DFT results

compound; space group; case; theory; cubic anharmonicity of the forces at classical thermal amplitudes as a percentage of the harmonic term; percentage contribution of four-phonon processes to the scattering of heat-carrying phonons; wave-like tunneling share of κL in percent
CrSnAsO₆; P4₂nm; at a temperature of 300 K; r2SCAN+U; 12; 3; 1
Zn₂SnSiP₄; I4̄; at a temperature of 300 K; r²SCAN; 16; 8; 0.00
PdGeS₃; C2/m; at a temperature of 600 K; r2SCAN+rVV10; 23; 21; 2
hexagonal YPO₄; -; at a temperature of 600 K; r²SCAN; 18; 16; 26
RhO(OH); Pmn21; at 300 K; r²SCAN; 14; 7; 0.00
Cu3Mo2O8(OH)2; P-1; at 300 K; r²SCAN; 17; 22; 18
In₂Ga₃As₃S₃; Pmm2; at a temperature of 300 K; r2SCAN+rVV10; 18; 28; 2
Pt₂GeO₆; C2/m; at a temperature of 600 K; r2SCAN+rVV10; 16; 7; 1